Computed values

Within DFT-r2SCAN, vacancy-mediated Bi diffusion in Mo₃Si in Pm3̄n (on Mo's site, paired with a vacancy of Mo) (remark: this method missed its lab check; an upper bound) is found to have an extrinsic diffusion activation energy (fixed vacancy concentration) of 1.50 eV.